- RbIO2F2 (Pca21), (102) surface: r²SCAN+rVV10 E_surf 0.4 J/m^2
- hexagonal SrIn₁₂O₁₉ (P6₃/mmc, hexagonal): r²SCAN ΔE_f -1.9 eV/atom
- hexagonal BaTiSe₃: Meep, on r²SCAN+rVV10 WGP extinction ratio at 365 nm 19.0 dB, wire-grid transmission for the passed polarisation at 365 nm 69 %
- Sr2GaTaO6 (P4/mcc): HSE calculated E_g^dir 4.76 eV
- trigonal CaTi₂N₃ (P3̄m1, trigonal): GGA-PBEsol ω_log 33.1 meV, λ_L (clean limit) 63 nm, coherence length ξ of the defect-free superconductor 57 nm, Fermi-surface variation of the superconducting energy gap Δ 27 %, twice the first moment of the Eliashberg function α²F(ω) 1044 meV²
- monoclinic K₂Ga(CO₃)(PO₄) (P2₁/m, monoclinic): HSE calculated bandgap energy 6.0 eV
- Ho3ONSe2 (C2/m): r²SCAN+rVV10 density 8.09 g cm⁻³, decomposition energy (negative if stable) 4 meV/atom
- Mg3CuGa3 (C2/m), (010) surface: r²SCAN electron work function 4.1 eV
- thortveitite-type In₂Si₂O₇: G0W0@r²SCAN (with r²SCAN's spin-orbit coupling added) calculated difference between the direct and fundamental band gaps (G0W0+SOC) 0.07 eV
- rhombohedral Zr₂TaC (R3̄m, rhombohedral): Ziman's formula (on r²SCAN's electron-phonon coupling, with PBEsol's spin-orbit correction) phonon-limited temperature coefficient of resistivity α (300 K) 0.355 % per K
- tetragonal HfSiTe (P4/nmm, tetragonal): G0W0@r²SCAN Fermi-level band narrowing in r2SCAN-based single-shot GW -5 %, r2SCAN+G0W0 occupied QP bandwidth 13.16 eV, quasiparticle renormalization factor Z at E_F from G₀W₀ on top of r²SCAN 0.717
- cubic LiPt₇ (Fm3̄m, cubic), (111) facet: r²SCAN E_surf 1.7 J/m^2
- tetragonal CuGa₃P₂Se₂ (P4̄m2, tetragonal): HSE HSE06 hole complexity factor 1.0, HSE06 hole effective mass along the lightest direction 0.56 m_e, maximum effective mass of holes over all directions with the HSE06 hybrid functional 0.88 m_e, minimum vertical separation between the two highest valence bands near the VBM (HSE06) 0.06 eV, assured p-type complexity factor at the HSE06 level 1.0, assured DOS mass m_d* for holes from HSE06 0.64 m_e
- trigonal Ca₆N₃I₂Br (P3̄m1, trigonal): DD-RSH-CAM with spin-orbit coupling calculated DD-RSH-CAM minimum direct gap minus fundamental gap 0.00 eV
- orthorhombic MgAlCrS₄ (Pnma, orthorhombic): HSE (remark: with a line 88% as strong at 455 cm⁻¹) HSE06 frequency of the most intense IR mode 489 cm⁻¹
- monoclinic LaGaTe₂ (P2₁/m, monoclinic): r²SCAN density 6.43 g cm⁻³, decomposition energy (negative if stable) 39 meV/atom, E_coh 4.08 eV/atom